## Ba2NiVO6 (Fm-3m)
PBE+U results
net magnetization: 0.10 Bohr magnetons per atom

## MnBi2Se2Te2 (R3m), +2% (0001) biaxial strain, out-of-plane dimension fixed
DFT (LDA) results
net magnetization: 0.71 Bohr magnetons per atom

## Sr2FeCuO6 (Fm-3m), +2.4% axial strain in the [111] direction
DFT (r2SCAN) results
net magnetization: 0.43 Bohr magnetons per atom

## NiMn (P4/mmm), keeping the PtMn lattice
DFT (LDA) results
net magnetization: 0.00 Bohr magnetons per atom

## SrNiO2 (Cmcm), ferromagnetic configuration
DFT-PBEsol results
net magnetization: 0.10 Bohr magnetons per atom

## Mn3Cd3O8 (C2/m), +1.5% strain along [010], no Poisson relaxation
DFT-PBEsol results
net magnetization: 0.76 Bohr magnetons per atom

## KCoZr2F11 (C2/m)
PBE+U results
net magnetization: 0.20 Bohr magnetons per atom

## AgTiCo6C2 (P4/mmm), keeping the MgTiCo6C2 lattice
DFT (r2SCAN) results
net magnetization: 0.55 Bohr magnetons per atom